DFT results

According to optB88-vdW, ZnTe (space group P-1) has a calculated energy band gap of 1.34 eV. Experimentally, ZnTe (phase not stated) has a band gap of 2.26 eV (300 K, direct; zincblende and wurtzite not distinguished).
According to r2SCAN, platinum at the gold position (Pt_Au) in AuCu I (1-in-16 replacement) has a DOS near EF (about ±0.4 eV) of 0.262 states/eV per atom.
At the r²SCAN+rVV10 level, the (001) surface of AuBiAs (space group P213) (13.1 Å film) shows a DOS near EF (about ±0.2 eV) of 0.364 states/eV per atom.
At the PBEsol level, strontium thioaluminate (space group I422) shows a G_VRH of 25.00 GPa, a VRH-averaged elastic modulus E of 62.04 GPa, a C11 of 61.59 GPa, a C12 of 22.21 GPa, a C13 of 20.07 GPa and a C33 of 126.6 GPa.
At the r²SCAN-L level, a neutral missing titanium atom (v_Ti) (site 3 of 3) in ordered Zr₀.₂₅Ti₀.₇₅Fe (space group P4/mmm) (32-atom host supercell, chemical potentials taken from the elemental phases) (remark: doubtful: it includes the strain energy of another functional's geometry) shows an energy of formation of 4.13 eV.
At the mBEEF level, HfZn₃Zr₂ (space group P4/mmm) (remark: doubtful: it includes the strain energy of another functional's geometry) shows an E_f of -0.30 eV/atom.
At the MACE-MPA-0 (machine-learned potential) level, ordered IrAl₀.₅Ga₀.₅O₄ (space group Imm2) shows a B0 of 186 GPa.
According to HSE06, a (11-20) film of BaYZn2Ge2 (about 8 Å thick (on the ordered crystal's own axes), with Li for the outermost Zn) has an electron work function of 2.72 eV.
At the r2SCAN level, a neutral missing arsenic atom (v_As) (site 3 of 6) in AlAs₆In₅ (space group Pm) (cell size N_atoms = 24) shows an average outward breathing displacement of the defect's nearest neighbours of -0.183 angstrom and a maximum host-atom displacement of 0.576 angstrom.
According to PBEsol, Se substituting for Te in InTe (space group Fm-3m) (1 in 16) has a DOS near EF (about ±0.4 eV) of 0.432 states/eV per atom.
According to RS-DDH, nickel at the lithium position (Ni_Li) in Li₂Na₂P₂Sr (space group R-3m) (1-in-14 replacement) has a net μ_spin per cell of 1 μB and a maximum atom-resolved spin moment of 0.892 μB.
According to HSE06, S substituting for O (site 2 of 2) in ScAlO3 perovskite (space group Pnma) (1 in 24) has an a-axis length of 5.295 angstrom, a b lattice parameter of 7.264 angstrom, a unit-cell parameter c of 4.995 angstrom, an average of the 4 shortest interatomic distances from the doping site of 2.305 angstrom and a volumetric strain based on volume per atom of 3.838 %.
At the HISS+SOC level, ordered In₀.₇₅Ga₀.₂₅Sb (space group Amm2) shows an electron effective mass m* of 0.04 m_0.
At the r2SCAN level, phosphorus at the germanium position (P_Ge) in kesterite CZGeS (1-in-5 replacement) shows an a-axis length of 5.309 angstrom, a unit-cell parameter c of 10.52 angstrom, an average of the 4 shortest interatomic distances from the doping site of 2.256 angstrom and a volumetric strain based on volume per atom of 0.021 %.
According to r2SCAN, PtRhSi₂Y (space group Cmme) has a DOS near EF (about ±0.4 eV) of 0.323 states/eV per atom.
At the MACE-MPA-0 (machine-learned potential) level, a neutral missing thorium atom (v_Th) in Li₂S₄ThTl₂ (space group C2/m) (36-atom host supercell, chemical potentials taken from the elemental phases) shows an energy of formation of 7.93 eV.
According to PBEsol, a neutral missing aluminum atom (v_Al) (site 4 of 4) in Al₄In₂P₅Sb (space group P3m1) (cell size N_atoms = 36) (remark: doubtful: the moment doesn't fit the electron count, so bands are partly filled on this k-mesh) has a net μ_spin per cell of 1.203 μB and a maximum atom-resolved spin moment of 0.141 μB.
At the r2SCAN level, the (110) surface plane of La₂RhSn₄ (space group Amm2) (8.1 Å thick film) shows a DOS near EF (about ±0.2 eV) of 0.636 states/eV per atom.
According to r2SCAN, a neutral missing tin atom (v_Sn) in CGe₂Sn (space group P-6m2) (cell size N_atoms = 32) (remark: doubtful: the moment doesn't fit the electron count, so bands are partly filled on this k-mesh) has a net μ_spin per cell of 1.375 μB and a maximum atom-resolved spin moment of 0.306 μB.
At the PET-MAD-S 1.6 (machine-learned potential) level, Ag₄Mg₅Pd (space group P4/mmm) shows an E_f of -0.32 eV/atom.
At the PBEsol+DMFT level, antimony at the bismuth position (Sb_Bi) in BaBi₂Mn₂ (space group I4/mmm) (1-in-10 replacement) (remark: not the ground state) shows a long-time d-shell moment in the paramagnet (maximum over sites) of 3.943 μB and a largest equal-time local magnetic moment of any d shell of 4.017 μB.
According to r2SCAN, a neutral missing rubidium atom (v_Rb) (next to 4 As, 2 Cs, 4 Cu and 5 Rb) in ordered Cs₀.₅Rb₁.₅CuAs (space group Pm) (cell size N_atoms = 32) has an average outward breathing displacement of the defect's nearest neighbours of -0.063 angstrom and a maximum host-atom displacement of 0.975 angstrom.
According to MS0, sodium at the calcium position (Na_Ca) in calcium thiosilicate (space group Fddd) (1-in-8 replacement) (remark: doubtful: the moment doesn't fit the electron count, so bands are partly filled on this k-mesh) has a net μ_spin per cell of 0.876 μB and a maximum atom-resolved spin moment of 0.139 μB.
According to WC, neutral interstitial arsenic (Asᵢ) in As₃Ga₆P₂Sb (space group Pmm2) (cell size N_atoms = 24) has a calculated HOMO-LUMO energy gap ΔEHL of 0.000 eV.
At the AM05 level, the (010) surface plane of GaGeMg₂ (space group P2₁/m) (7.9 Å thick film) shows an electron work function of 3.85 eV.
At the HSE06+D3 level, a 2D form of Br₆HfLi₂ (space group P-31m) (2L) shows a valence band maximum below the vacuum level of 8.08 eV.
According to MACE-MPA-0 (machine-learned potential), AgCo₃ (space group P-6m2) has a C44 of 42.80 GPa, a Poisson's ratio νH in the Hill approximation of 0.320, a polycrystalline P-wave velocity of 5.077 km/s, a transverse acoustic velocity vT in polycrystalline form of 2.613 km/s and a Debye temperature from elastic constants of 371.9 K.
According to HSE06, Zn2CdHgTe2Se2 (space group C2) has a volume per atom of 28.9 Å3/atom.
According to PBEsol, the (101) surface plane of Ga₅Ti₄V (space group P4/mmm) (8.1 Å thick film) has an electron work function of 4.00 eV.
According to PBEsol, BiMnO₅V (space group P1) has a maximum atom-resolved spin moment of 3.976 μB.
At the rMS-RPBEl level, potassium at the lanthanum position (K_La) (next to 1 Ca, 3 La and 12 Pt) in CaLa₃Pt₈ (space group Cm) (1-in-9 replacement) (remark: doubtful: it includes the strain energy of another functional's geometry) shows a substitution energy E_sub of 2.77 eV.
At the r²SCAN+rVV10 level, cobalt at the nickel position (Co_Ni) (site 3 of 3) in Ni₇W (space group P-6m2) (1-in-21 replacement) (remark: doubtful: a missing or small moment may come from starting with too little spin, or none) shows a substitution energy E_sub of 0.38 eV.